Q: What does rev-vdW-DF2 give for the band of the N-H stretch of weakly hydrogen-bonded NH2 bonded to Hf and Si (the higher in wavenumber of 2 such; one mode per cell) at the reacting site after the step N-H* + HfBr4 → N-HfBr3* + HBr on (0001) surface of β-Si$_3$N$_4$ bearing 6.0 NH$_2$ and 6.0 NH per square nanometer (1.5 nm² supercell) (remark: the product may have lower forms)?
A: The mean length of the stretching bonds is 1.025 Å.

Q: What does rev-vdW-DF2 give for the band of the antisymmetric C-H stretch of CH3 bonded to N (mixed with the symmetric C-H stretch of CH3 bonded to N; the lower in wavenumber of 2 such; 6 modes per cell) at the reacting site after the step Hf(NMe2)4 → Hf(NMe2)3* + NMe2* on pristine Al(111) (1.1 nm² supercell) (remark: the product may have lower forms)?
A: The mean length of the stretching bonds is 1.112 Å.

Q: What does r2SCAN+rVV10 give for the band of the antisymmetric Hf-O stretch of O bonded to three Hf (mixed with the bend of OH bonded to two Hf; the highest in wavenumber of 3 such; one mode per cell) at the reacting site after the step O-H* + O-HfCl3* → (O)2HfCl2* + HCl (earlier: HfCl4 binds at O-H and loses Cl as HCl; one surface proton had also moved) on hydroxyl-covered monoclinic HfO$_2$(001) with 7.6 bridged OH groups per nm² (1.1 nm² supercell) (remark: the product may have lower forms)?
A: The mean length of the stretching bonds is 1.984 Å, the Cartesian force constant between the bond's two atoms (along the bond) is 15.1 eV/Å² and the share of the named motion in the band is 56 %.

Q: What does rev-vdW-DF2 give for the band of the Ir-H stretch of IrH bonded to 9 Ir and Si (one mode per cell) at the reacting site after the step SiH3* → SiH2* + H* (earlier: SiH4 dissociates at its bond to H) on bare Ir(111) (1.0 nm² cell) (remark: one H had left the Si atom beforehand, which the equation doesn't show; the product may have lower forms)?
A: The mean length of the stretching bonds is 1.617 Å.

Task: estimate the DFT (PBEsol) result for the band of the Ge-Cl stretch of Cl bonded to Ge (one mode per cell) at the reacting site after the step SiHCl3(g) → SiHCl2* + Cl* (at two bonded surface atoms (bare Ge and bare Ge)) on H/Si(110) (H-capped everywhere but the reacting site) (1.3 nm² supercell) (remark: the product may have lower forms).
Answer: mean length of the stretching bonds 2.202 Å

Task: estimate the DFT (PBEsol) result for the band of the symmetric Mo-C stretch of C bonded to two C and two Mo (mixed with the symmetric Mo-C stretch of CH bonded to two C and two Mo; skeletal bend at CH bonded to two C and two Mo; one mode per cell) at the reacting site after the step C5H5* → C5H4* + H* (earlier: Cp is adsorbed alone) on pristine Mo(110) (1.1 nm² supercell) (remark: the product may have lower forms).
Answer: mean length of the stretching bonds 2.273 Å

Q: What does DFT (PBEsol) give for the band of the Hf-O stretch of O bonded to Hf and three Mg (mixed with the Mg-O stretch of O bonded to Hf and three Mg; one mode per cell) at the reacting site after the step O-H* + Hf(NMe2)4 → O-Hf(NMe2)3* + HNMe2 on hydroxylated MgO(111), with 13.1 bridging OH per nm² (0.9 nm² cell) (remark: the product may have lower forms)?
A: The mean length of the stretching bonds is 1.992 Å.

Q: What does rev-vdW-DF2 give for the band of the Si-O stretch of O bonded to Hf and Si (mixed with the Si-O stretch of OH bonded to Si; the lower in wavenumber of 2 such; 4 modes per cell) at the reacting site after the step O-H* + (O)2Hf(C5H5)(NMe2)* → (O)3Hf(C5H5)* + HNMe2 (earlier: HfCp(NMe2)3 binds at O-H and loses NMe2 as HNMe2, then the grafted group loses NMe2 as HNMe2 to another O-H) on amorphous SiO$_2$ slab bearing 4.1 OH per square nanometer of surface (1.5 nm² supercell) (remark: one small patch, and a learned potential made the glass; the product may have lower forms)?
A: The mean length of the stretching bonds is 1.629 Å.

Q: What does r2SCAN+rVV10 give for the band of the antisymmetric Al-N stretch of NH bonded to three Al (one mode per cell) at the reacting site after the step N-H* + Hf(NEtMe)4 → N-Hf(NEtMe)3* + HNEtMe on (NH$_2$ + H)/AlN(10$\bar{1}$0) at full coverage (one NH$_2$ atop each surface Al, one H atop each surface N) (0.9 nm² supercell) (remark: the product may have lower forms)?
A: The mean length of the stretching bonds is 1.886 Å.

Task: estimate the rev-vdW-DF2 result for the band of the O-H stretch of hydrogen-bonded OH bonded to Ga and In (the lower in wavenumber of 2 such; one mode per cell) at the reacting site before the step O-H* + O-WF5* → (O)2WF4* + HF (earlier: WF6 binds at O-H and loses F as HF) on amorphous InGaZnO4 with 6.9 OH per nm² (1.2 nm² cell) (remark: one small patch, and a learned potential made the glass).
Answer: mean length of the stretching bonds 1.002 Å

Task: estimate the r2SCAN+rVV10 result for the band of the S-H stretch of weakly hydrogen-bonded SH bonded to Ge (one mode per cell) at the reacting site before the step S-H* + HfCl4 → S-HfCl3* + HCl on germanium (100)-(2×1) surface with one SH group and one hydrogen atom per dimer and the groups lined up on one side of the row (1.3 nm² supercell).
Answer: mean length of the stretching bonds 1.350 Å, Cartesian force constant between the bond's two atoms (along the bond) 23.9 eV/Å² and hydrogen-bond length from H to S 2.75 Å

Task: estimate the rev-vdW-DF2 result for the band of the Si-O stretch of O bonded to Si and three Ti (mixed with the symmetric Ti-O stretch of O bonded to Si and three Ti; one mode per cell) at the reacting site after the step O-H* + SiMe3(NMe2) → O-SiMe3* + HNMe2 on TiN(111), with a full layer of O in the places of the next N, and H on one O in three (0.9 nm² cell) (remark: an idealized termination; the product may have lower forms).
Answer: mean length of the stretching bonds 1.739 Å

Task: estimate the r2SCAN+rVV10 result for the band of the Mo-Cl stretch of Cl bonded to Mo and W (one mode per cell) at the reacting site after the step MoCl4* → MoCl3* + Cl* (earlier: MoCl5 dissociates at its bond to Cl) on bare W(110) (1.1 nm² cell) (remark: the product may have lower forms).
Answer: mean length of the stretching bonds 2.387 Å, Cartesian force constant between the bond's two atoms (along the bond) 7.6 eV/Å² and share of the named motion in the band 72 %

Q: What does r2SCAN+rVV10 give for the band of the O-H stretch of hydrogen-bonded OH bonded to two Al (the higher in wavenumber of 2 such; one mode per cell) at the reacting site before the step O-SiMe3* + Al2Me6 → O-Al2Me5* + SiMe4 (earlier: SiMe3(NMe2) binds at O-H and loses NMe2 as HNMe2) on hydroxyl-terminated α-Al$_2$O$_3$(0001) (15.3 μ-OH/nm²) (1.4 nm² supercell)?
A: The mean length of the stretching bonds is 0.956 Å, the Cartesian force constant between the bond's two atoms (along the bond) is 50.2 eV/Å² and the hydrogen-bond length from H to C is 2.00 Å.

Q: What does DFT (PBEsol) give for the band of the antisymmetric Si-C stretch of CH3 bonded to Si (mixed with the rock of CH3 bonded to Si; 2 modes per cell) at the reacting site after the step O-H* + SiMe3(NMe2) → O-SiMe3* + HNMe2 on hydroxylated hexagonal La$_2$O$_3$(0001) with 10.0 × 10¹⁴ OH per cm² (1.2 nm² supercell) (remark: one of several forms of this termination; the product may have lower forms)?
A: The mean length of the stretching bonds is 1.883 Å.

Task: estimate the r2SCAN+rVV10 result for the band of the antisymmetric Si-C stretch of CH3 bonded to Si (mixed with the rock of CH3 bonded to Si; 2 modes per cell) at the reacting site after the step O-H* + SiMe3(NMe2) → O-SiMe3* + HNMe2 on (OH + H)/GaAs(110) at full coverage (one OH atop each surface Ga, one H atop each surface As) (1.4 nm² supercell) (remark: the product may have lower forms).
Answer: mean length of the stretching bonds 1.868 Å, Cartesian force constant between the bond's two atoms (along the bond) 14.7 eV/Å² and share of the named motion in the band 54 %

Task: estimate the r2SCAN+rVV10 result for the band of the Hf-Cl stretch of Cl bonded to Co and Hf (one mode per cell) at the reacting site after the step HfCl4 → HfCl3* + Cl* on pristine Co(0001) (0.8 nm² supercell) (remark: the product may have lower forms).
Answer: mean length of the stretching bonds 2.376 Å and Cartesian force constant between the bond's two atoms (along the bond) 10.7 eV/Å²

Task: estimate the DFT (PBEsol) result for the band of the antisymmetric N-H stretch of NH2 bonded to two Ru (2 modes per cell) at the reacting site after the step N2H4 → NH2* + NH2* (N2H4 dissociates at its N-N bond) on pristine Ru(0001) (1.0 nm² supercell) (remark: the product may have lower forms).
Answer: mean length of the stretching bonds 1.027 Å

Task: estimate the rev-vdW-DF2 result for the band of the antisymmetric Mo-O stretch of O bonded to Ga and Mo (mixed with the Ga-O stretch of O bonded to Ga and Mo; one mode per cell) at the reacting site after the step MoO2Cl2 → MoO2Cl* + Cl* on β-Ga$_2$O$_3$(010) with no adsorbed species (1.4 nm² supercell) (remark: other bonds also changed, which the equation doesn't show; the product may have lower forms).
Answer: mean length of the stretching bonds 1.820 Å

Q: What does rev-vdW-DF2 give for the band of the Mo-O stretch of O bonded to Mo and Zr (the higher in wavenumber of 2 such; one mode per cell) at the reacting site after the step MoO2Cl2 → MoO2Cl* + Cl* on bare monoclinic ZrO$_2$ ($\bar{1}$11) slab (1.3 nm² supercell) (remark: the product may have lower forms)?
A: The mean length of the stretching bonds is 1.733 Å.